Simulation summary

* α-quartz germania in P3_121, No. 152, Y_{Ge}-F_{O} associate, charge +1, spin 1/2, about C1 symmetry, nucleus: Ge with 4 O at 1.73 to 1.74 Å, 4.41 Å from the atom with the most spin: PBEsol on HSE06 geometries (remark: the isotropic part lacks core polarization) isotropic component of the germanium-73 hyperfine tensor 1.20 MHz, b(⁷³Ge) (hyperfine tensor with A∥ = a + 2b) -0.03 MHz
* diamond-cubic Ge in Fd-3m, Mg on Ge's site, at the measured lattice, charge -1, spin 1/2, about Cs symmetry, nucleus: Ge with 4 Ge at 2.42 to 2.46 Å, 2.42 Å from the atom with the most spin, mean of 2 alike: r2SCAN on HSE06 geometries (remark: not fully relaxed; probably depends on the cell's size; sensitive to the k-mesh; the isotropic part lacks core polarization) isotropic component of the germanium-73 hyperfine tensor 0.09 MHz, b(⁷³Ge) (hyperfine tensor with A∥ = a + 2b) -1.44 MHz